DFT results

formula & symmetry & case & functional & remark & result \\
\hline
WTa$_2$ & #63 & - & DFT-PBEsol & - & density of states N(E) averaged over approximately E$_F$ ± 0.2 eV 0.842 states/eV per atom \\
Au$_5$Sc & #189 & - & DFT-PBEsol & - & density of states N(E) averaged over approximately E$_F$ ± 0.2 eV 0.499 states/eV per atom; shear modulus (VRH average) 38.31 GPa; Hill-averaged Young's modulus 106.1 GPa; c$_{11}$ 219.0 GPa; c$_{12}$ 144.5 GPa; c$_{13}$ 109.4 GPa \\
RhZrAs (010) & #62 & film thickness 7.8 Å & DFT-PBEsol & - & density of states N(E) averaged over approximately E$_F$ ± 0.2 eV 0.585 states/eV per atom \\
Zr$_2$YCa$_3$N$_6$ & - & (010) surface slab, ~10 Å thick ({11-20} of the parent hexagonal lattice) & DFT-r2SCAN & - & density of states N(E) averaged over approximately E$_F$ ± 0.2 eV 0.593 states/eV per atom \\
Sn$_3$InLa$_3$ (001) & #12 & film thickness 14.7 Å & EV93 & - & density of states N(E) averaged over approximately E$_F$ ± 0.2 eV 0.574 states/eV per atom \\
CrPdO$_4$ (110) & #109 & film thickness 8.9 Å & DFT-r2SCAN & - & density of states N(E) averaged over approximately E$_F$ ± 0.2 eV 0.182 states/eV per atom; DOS spin polarization near E$_F$ 99.39 %; max. atomic spin moment m$_s$ 1.872 Bohr magnetons \\
IrRhGe4 & I41/amd & (110) surface, 8.3 Å film & DFT-HSE06 & - & density of states N(E) averaged over approximately E$_F$ ± 0.2 eV 0.341 states/eV per atom \\
PdTeI & P42/mmc & (001) surface, 11.2 Å film & DFT-PBEsol & - & density of states N(E) averaged over approximately E$_F$ ± 0.2 eV 0.241 states/eV per atom \\
MgLa3Pt2AuIn2 & Amm2 & (010) surface, 13.2 Å film & DFT-PBEsol & - & density of states N(E) averaged over approximately E$_F$ ± 0.2 eV 0.740 states/eV per atom \\
Al$_3$Rh$_2$Fe (101) & #123 & film thickness 8.3 Å & DFT-PBEsol & - & density of states N(E) averaged over approximately E$_F$ ± 0.2 eV 0.559 states/eV per atom; DOS spin polarization near E$_F$ -44.98 %; max. atomic spin moment m$_s$ 1.656 Bohr magnetons \\
Fe5Ir & Cmmm & (100) surface, 8.1 Å film & DFT-HSE06 & - & density of states N(E) averaged over approximately E$_F$ ± 0.2 eV 0.348 states/eV per atom; DOS spin polarization near E$_F$ -44.53 %; max. atomic spin moment m$_s$ 3.261 Bohr magnetons \\
Ir3CuZn4 & I4/mmm & - & DFT-r2SCAN & - & density of states N(E) averaged over approximately E$_F$ ± 0.2 eV 0.367 states/eV per atom \\
GaNbHf$_2$ (110) & #123 & film thickness 7.3 Å & DFT-PBEsol & - & density of states N(E) averaged over approximately E$_F$ ± 0.2 eV 1.051 states/eV per atom \\
Hf$_4$Se (100) & #122 & film thickness 16.5 Å & BEEF-vdW & - & density of states N(E) averaged over approximately E$_F$ ± 0.2 eV 0.682 states/eV per atom \\
Hf$_2$YCa$_3$As$_6$ (010) & #12 & film thickness 5.9 Å & r2SCAN+SOC & - & density of states N(E) averaged over approximately E$_F$ ± 0.2 eV 0.434 states/eV per atom \\
Cu$_4$NiCo (11$\bar{2}$0) & #156 & film thickness 7.5 Å & DFT-r2SCAN & - & density of states N(E) averaged over approximately E$_F$ ± 0.2 eV 0.551 states/eV per atom; DOS spin polarization near E$_F$ -35.67 %; max. atomic spin moment m$_s$ 2.032 Bohr magnetons \\
CoRu$_4$Mo (11$\bar{2}$0) & #187 & film thickness 4.0 Å & DFT-r2SCAN & - & density of states N(E) averaged over approximately E$_F$ ± 0.2 eV 1.010 states/eV per atom; DOS spin polarization near E$_F$ 2.39 %; max. atomic spin moment m$_s$ 2.115 Bohr magnetons \\
Ta5W4Ru & - & (110) film, about 9 Å thick & DFT-PBEsol & - & density of states N(E) averaged over approximately E$_F$ ± 0.2 eV 0.787 states/eV per atom \\
L21 InPd$_2$Ti & - & - & DFT-PBEsol & - & density of states N(E) averaged over approximately E$_F$ ± 0.2 eV 0.829 states/eV per atom; mean Fermi speed 2.975 10⁵ m/s; shear modulus (VRH average) 30.92 GPa; Hill-averaged Young's modulus 87.25 GPa; c$_{11}$ 173.4 GPa; c$_{12}$ 158.0 GPa \\
HfCo2Al5 & I4/mmm & (100) surface, 5.9 Å film & DFT-PBEsol & - & density of states N(E) averaged over approximately E$_F$ ± 0.2 eV 0.923 states/eV per atom \\
TiVRhGa & F-43m & - & DFT (LDA) & - & density of states N(E) averaged over approximately E$_F$ ± 0.2 eV 0.341 states/eV per atom; mean Fermi speed 2.091 10⁵ m/s; DOS spin polarization near E$_F$ -58.90 %; max. atomic spin moment m$_s$ 2.015 Bohr magnetons \\
Ag$_6$LaBa$_2$ & - & (10$\bar{1}$0) surface slab, t$_{film}$ ≈ 7 Å, surface ∥ parent {11-20}_hex, Hg replacing the outermost Ag & HISS & doubtful & density of states N(E) averaged over approximately E$_F$ ± 0.2 eV 0.655 states/eV per atom \\
PtSnGe (110) & #216 & film thickness 11.0 Å & DFT-HSE06 & doubtful & density of states N(E) averaged over approximately E$_F$ ± 0.2 eV 0.303 states/eV per atom \\
YPt2In & P21/m & (010) surface, 6.5 Å film & DFT-r2SCAN & doubtful & density of states N(E) averaged over approximately E$_F$ ± 0.2 eV 0.461 states/eV per atom \\